When zinc-blende calcium monotelluride (at 1.5 GPa) is calculated with RPA@r²SCAN, the enthalpy relative to the NiAs type structure is 375.2 meV/atom.